DFT results

When the reaction SiF4(g) → SiF3* + F* (dissociative adsorption; the two halves go to the two atoms of one dimer) at whichever two nearby dimer atoms give the lowest path (bare Si and bare Si) on adsorbate-free Si(001)-(2×1) (2.36 nm² simulation cell) is calculated with r²SCAN+rVV10, the length of the new Si-Si bond in the product is 2.31 Å and the length of the new F-Si bond in the product is 1.61 Å.